Simulation summary

Task: estimate the HSE result for an arsenic interstitial defect in diamond cubic elemental silicon (charge 0, spin 1/2, about Cs symmetry, nucleus: Si with 4 Si at 2.32 to 2.36 Å, 4.72 Å from the atom with the most spin, mean of 2 alike) (remark: the isotropic part lacks core polarization).
Answer: isotropic ²⁹Si hyperfine coupling a -45.6 MHz and axial ²⁹Si hyperfine coupling b (A∥ = a + 2b) -4.37 MHz